Calculated properties

formula & system & theory & remark & Hf 4f7/2 BE (vs. E$_{vac}$ of the adsorbate-free surface, one-point calibration to experiment) [eV] \\
\hline
hydroxylated monoclinic HfO$_2$($\bar{1}$11) slab carrying 2.3 terminal OH groups, 2.3 bridging OH groups and 2.3 H$_2$O molecules per square nanometer of surface & surface Hf atom (bonded to 6 O, and to Cl of the adsorbate; 1.9 Å below the adsorbate-free surface's top heavy atom; one of 2 alike) beside reacted Si2Cl6 (split into Cl4Si2 (on O) and 2 × Cl (on Hf)), at a coverage of 0.76/nm² & HSE06 ΔSCF on r2SCAN+rVV10 geometries & its lab check passed, but had no case like this; its calibration, in a metal, may not carry over; other products may be lower; less sure for a transition metal in a compound & 20.92 \\